When diffusion of the Cu self-interstitial along the Σ5 (310)[001] symmetric tilt grain boundary in θ-CuAl2 is calculated with DFT (PBEsol) (remark: not checked against measurements), the segregation energy from the same defect in bulk CuAl2 (negative if bound) is -1.01 eV.